Calculated properties

r2SCAN gives H_i in TiSi2 in Fddd, #70 (another low site, H next to 2 Si and 2 Ti, 1.50 Å from the nearest ideal Si site) a shortest hydrogen-silicon distance of 1.73 Å and a shortest hydrogen-titanium distance of 1.82 Å.
r2SCAN gives hydrogen interstitial migration in TiSi in Pnma, #62 (at the highest saddle for diffusion along [010], H next to 1 Si and 2 Ti) a shortest hydrogen-silicon distance of 1.70 Å, a shortest hydrogen-titanium distance of 1.71 Å, a H offset from the nearest ideal Si position of 1.64 Å and a site-to-site distance d for the H jump of 2.51 Å.